{"compound": "CsBiSe2", "space_group": "R-3m", "system": "substitutional Sb impurity at the Bi site, 1-in-7 replacement", "method": "DD-RSH-CAM", "theoretical widest gap near the Fermi level [eV]": 1.458, "theoretical gap between filled and empty levels [eV]": 1.458}